TiSSe (space group P3m1) / optB88-vdW / formation energy: -1.44 eV per atom